DFT results

Calculations on RuCoNiSi6 (P3m1, no. 156) ([1-100], [11-20] shear strain component = +5.4%) with PBE yield an avg. NN distance rNN of 2.325 Å, a shortest Ru–X distance (X in the first shell) of 2.397 Å and a distance from ruthenium to the furthest atom in its first coordination sphere of 2.509 Å.